First-principles data

* SeS7 (P1, No. 1): HSE03 (remark: doubtful: it includes the strain energy of another functional's geometry) enthalpy of mixing ΔH_mix with respect to pure C2221 selenium and C2221 sulfur 9.322 meV atom⁻¹